First-principles data

The Ca-Mg pair (Ca_Al–Mg_Al) in AlN (charge 0, spin 1, about Cs symmetry, nucleus: Mg with 4 N at 2.00 to 2.06 Å, part of the defect, 3.3 Å from the atom with the most spin) was studied in DD-PBE0 on HSE06 geometries (remark: the ground state is unsure; the isotropic part lacks core polarization), where its isotropic ²⁵Mg hyperfine coupling a equals 2.21 MHz and its axial ²⁵Mg hyperfine coupling b (A∥ = a + 2b) equals -0.19 MHz.
Within DD-PBE0 on HSE06 geometries, B on Mg's site next to Ti on Mg's site in MgO in Fm-3m (charge 0, spin 3/2, about C1 symmetry, nucleus: Mg with 6 O at 2.02 to 2.12 Å and 1 B at 2.53 Å, 4.26 Å from the atom with the most spin) (remark: a state with opposed spins is lower; the ground state is unsure; the isotropic part lacks core polarization) is found to have an isotropic ²⁵Mg hyperfine coupling a of -1.14 MHz and an axial ²⁵Mg hyperfine coupling b (A∥ = a + 2b) of -0.07 MHz.
Within HSE06 hybrid DFT, the C-Mg pair (C_O–Mg_Hf) in monoclinic HfO₂ in P2₁/c, monoclinic (charge 0, spin 1, on the O site with 3 Hf at a mean 2.08 Å, about C1 symmetry, nucleus: Mg with 6 O at 1.99 to 2.31 Å and 1 C at 2.36 Å, part of the defect, 2.36 Å from the atom with the most spin) (remark: the ground state is unsure; the isotropic part lacks core polarization) is found to have an isotropic ²⁵Mg hyperfine coupling a of 0.86 MHz and an axial ²⁵Mg hyperfine coupling b (A∥ = a + 2b) of -0.36 MHz.
Within HSE06 hybrid DFT, the C-Mg pair (C_N–Mg_Si) in β-Si₃N₄ (charge 0, spin 1/2, on the N site with 3 Si at a mean 1.73 Å, about C1 symmetry, nucleus: Mg with 3 N at 1.90 to 1.92 Å and 1 C at 2.27 Å, part of the defect, 2.27 Å from the atom with the most spin) (remark: the isotropic part lacks core polarization) is found to have an isotropic ²⁵Mg hyperfine coupling a of -5.01 MHz and an axial ²⁵Mg hyperfine coupling b (A∥ = a + 2b) of -2.26 MHz.